First-principles data

Crystal; Theory; Remark; Adsorbate binding energy (negative = attractive) [eV]; E_form (ref. CH4(g), HCl(g), H2(g)) [eV]
CH3Cl adsorbed on the Ir (111) facet; r2SCAN+rVV10//rev-vdW-DF2; the same calculation in rev-vdW-DF2 missed its lab check; -0.75; 0.19